Task: estimate the r2SCAN+rVV10 result for a surface Ga atom (bonded to 4 O; level with the adsorbate-free surface's top heavy atom; one of 2 alike) beside intact adsorbed acetic acid on bare β-Ga2O3 (010) surface (adsorbed at an areal density of 0.73/nm²) (remark: the surface is metastable, as it has a lower form; at best metastable, as a reacted form is lower; a bond of the surface opens).
Answer: smallest bond length d(Ga–O) 1.76 Å and longest Ga–O bond 1.94 Å

Task: estimate the r2SCAN+rVV10 result for a surface Ga atom (bonded to 3 O, and to N of the adsorbate; 1.3 Å below the adsorbate-free surface's top heavy atom) beside the adsorbed product of the step O-Sn(NMe2)3* + H2O → O-Sn(NMe2)2(OH)* + HNMe2 (earlier: Sn(NMe2)4 binds at O-H and loses NMe2 as HNMe2) on amorphous InGaZnO4 surface with OH at an areal density of 6.9 nm⁻² (adsorbed at an areal density of 0.86/nm²) (remark: one small patch, and a learned potential made the glass; the surface is metastable, as it has a lower form; the product may have lower forms).
Answer: smallest bond length d(Ga–O) 1.83 Å, longest Ga–O bond 1.86 Å and bond length between surface Ga and adsorbate N 1.96 Å